Simulation summary

* 4H-silicon carbide, migration of the Ru interstitial, doubly positive: r²SCAN (remark: this method missed its lab check) migration barrier in the (0 0 1) plane 3.26 eV
* bulk 2H-molybdenum disulfide, migration of the Ar interstitial, net charge 0: RPA+ on r2SCAN's orbitals (remark: r2SCAN's barrier changed by -0.35 eV from the smaller supercell to the larger, so it may not be converged in the cell's size; this method missed its lab check) migration barrier in the (0 0 1) plane 1.45 eV
* chalcopyrite Ga0.5Al0.5As, migration of the Al interstitial, ion charge: 3, path: the easiest: r2SCAN on a learned potential's paths diffusion barrier 1.01 eV
* hexagonal boron nitride in P63/mmc, migration of the H interstitial, singly positive: HSE migration barrier in the (0 0 1) plane 0.86 eV
* wurtzite zinc oxide, F–vacancy pair moving on the O sublattice, triply positive: HSE (remark: The guest and the vacancy have formal charges of one sign, so they may repel, and be kept together only by the definition; The lowest form's or the saddle's largest moves, in the smaller cell and then in HSE06, add up to over 0.8 Å, so HSE06's value is less sure; this method missed its lab check) migration barrier in the (0 0 1) plane 1.39 eV
* GaAs, S migration by the interstitial mechanism, zinc-blende, charge 0: RPA+ on r2SCAN's orbitals ΔEm for three-dimensional migration 0.85 eV
* zinc-blende cadmium telluride, migration of the P interstitial, singly negative: RPA+ on HSE06's orbitals (remark: In r2SCAN, at the highest saddle, a mostly filled level lies 0.28 eV above the host's conduction edge, so with that method's gap the defect may not hold this charge there; this method missed its lab check) ΔEm for three-dimensional migration 0.59 eV
* C, As migration by the vacancy mechanism, diamond-cubic, on C's site, paired with a vacancy of C, charge -1: HSE (remark: r2SCAN's barrier changed by -0.77 eV from the smaller supercell to the larger, so it may not be converged in the cell's size; r2SCAN's value in the smaller cell, where this and the later corrections are taken, differs from the larger cell's by 0.47 eV; this method missed its lab check) ΔEm for three-dimensional migration 8.66 eV
* zinc-blende ZnTe in F-43m, migration of the Si interstitial, doubly positive: r²SCAN ΔEm for 3D migration 1.17 eV
* rutile titanium dioxide in P42/mnm, Ta–vacancy pair moving on the Ti sublattice, triply negative: r²SCAN E_mig along [0 0 1] 2.09 eV, max. ETS over solute jumps 2.09 eV, upper limit of the migration energy for three-dimensional diffusion 2.87 eV
* zinc-blende indium phosphide, S–vacancy pair moving on the P sublattice, doubly positive: r²SCAN (remark: The guest and the vacancy have formal charges of one sign, so they may repel, and be kept together only by the definition; this method missed its lab check) ΔEm for three-dimensional migration 2.31 eV
* diamond-cubic germanium in Fd-3m, migration of the C interstitial, net charge 0, unpaired electrons: 2: r²SCAN ΔEm for 3D migration 0.54 eV
* β-gallium oxide, migration of the H interstitial, singly positive: r²SCAN (remark: this method missed its lab check) migration energy Em parallel to [0 1 0] 0.34 eV
* wurtzite aluminum nitride in P63mc, migration of the As interstitial, singly negative: r²SCAN ΔEm for 3D migration 1.64 eV
* Y2O3 in Ia-3, F migration by the vacancy mechanism, bixbyite, on O's site, paired with a vacancy of O, charge +1: HSE ΔEm for 3D migration 2.11 eV, max. ETS over solute jumps 1.68 eV
* zinc-blende gallium phosphide, Ge–vacancy pair moving on the Ga sublattice, doubly negative: RPA+ on r2SCAN's orbitals (remark: this method missed its lab check) ΔEm for three-dimensional migration 2.37 eV
* La2O3, Cu migration by the interstitial mechanism, hexagonal, charge +1: CCSD(T) embedded in RPA+ (remark: this method missed its lab check) migration barrier in the (0 0 1) plane 0.45 eV
* zinc-blende ZnS, migration of the In interstitial, triply positive: RPA+ on HSE06's orbitals (remark: In r2SCAN a form with the displaced host atom further from the guest, or the host further rearranged, lies up to 0.3 eV below the lowest compact form; this method missed its lab check) ΔEm for three-dimensional migration 1.60 eV
* AgCd2GaS4 in Pmn21, Ag migration by the interstitial mechanism, charge: 1, path: the easiest: HSE06 on a learned potential's paths diffusion barrier 0.15 eV
* rock-salt magnesium oxide, Cd–vacancy pair moving on the Mg sublattice, doubly negative: HSE (remark: this method missed its lab check) ΔEm for three-dimensional migration 2.02 eV
* HfO2, O migration by the vacancy mechanism, monoclinic, charge +2: RPA+ on HSE06's orbitals (remark: not checked against measurements) migration barrier for the third-shortest hop (2.65 Å) 0.93 eV
* tetragonal tin monoxide, migration of the Cl interstitial, singly negative: r²SCAN (remark: this method missed its lab check) migration barrier in the (0 0 1) plane 0.07 eV
* Al2O3, Ni migration by the interstitial mechanism, θ-phase, charge +2, unpaired electrons: 2: RPA+ on r2SCAN's orbitals (remark: this method missed its lab check) migration energy Em parallel to [0 1 0] 0.61 eV
* tetragonal strontium titanate, Sr vacancy migration, doubly negative: RPA+ on HSE06's orbitals (remark: In 80 sites r2SCAN's value is 4.21 eV, so it may not be converged with the cell's size; r2SCAN's value in the smaller cell, where this and the later corrections are taken, differs from the larger cell's by 0.23 eV; not checked against measurements) 1NN hop barrier (d = 3.90 Å) 4.13 eV
* Si2N2O, Zn migration by the interstitial mechanism, orthorhombic, charge 0: RPA+ on r2SCAN's orbitals (remark: this method missed its lab check) migration energy Em parallel to [0 0 1] 0.48 eV
* rock-salt lithium iodide, I vacancy migration, singly positive: HSE 1NN hop barrier (d = 4.26 Å) 0.56 eV
* ordered ferroelectric Hf0.5Zr0.5O2, migration of the B interstitial, triply positive: r²SCAN (remark: this method missed its lab check) migration energy Em parallel to [1 0 0] 0.84 eV
* ZnSe, Ga migration by the interstitial mechanism, zinc-blende, charge +3: r²SCAN (remark: this method missed its lab check) ΔEm for three-dimensional migration 1.90 eV
* zinc-blende aluminum arsenide in F-43m, Ti–vacancy pair moving on the Al sublattice, doubly negative: HSE ΔEm for 3D migration 1.68 eV, max. ETS over solute jumps 0.79 eV
* ε-indium sulfide, migration of the In interstitial, ion charge: 3, path: the easiest: HSE06 on a learned potential's paths diffusion barrier 1.14 eV
* wurtzite gallium nitride, migration of the Pd interstitial, net charge 0: RPA+ on HSE06's orbitals (remark: this method missed its lab check) migration barrier in the (0 0 1) plane 0.61 eV
* trigonal FeMnLiF6 in P321, migration of the Li interstitial, ion charge: 1, path: the easiest: HSE06 on a learned potential's paths diffusion barrier 0.19 eV